{"formula": "TiTaRu₂", "sg": "Cmmm", "case": "Ti-site Hf (site 2 of 2), sublattice concentration 1/6", "xc": "r²SCAN+D3(BJ)", "density of states within about 0.4 eV of the Fermi level [states/eV per atom]": 0.939}
{"formula": "GaAlSeS", "sg": "P-3m1", "xc": "rVV10", "elastic constant C13 [GPa]": 11.11, "elastic constant C33 [GPa]": 40.44, "elastic constant C44 [GPa]": 8.00, "Poisson's ratio (Hill average)": 0.267}
{"formula": "(100) ordered Ga₀.₅Al₀.₅N surface", "sg": "Pca2₁", "case": "thickness t = 8.2 Å", "xc": "DFT (LDA)", "ionization potential [eV]": 5.92}
{"formula": "Ba₂SrCaSe₄", "sg": "P2/m", "case": "neutral Se vacancy defect (next to 3 Ba, 1 Ca and 2 Sr), 32-atom supercell, elemental reference states", "xc": "r²SCAN+D3(BJ)", "remark": "doubtful: it includes the strain energy of another functional's geometry", "defect formation energy [eV]": 5.28}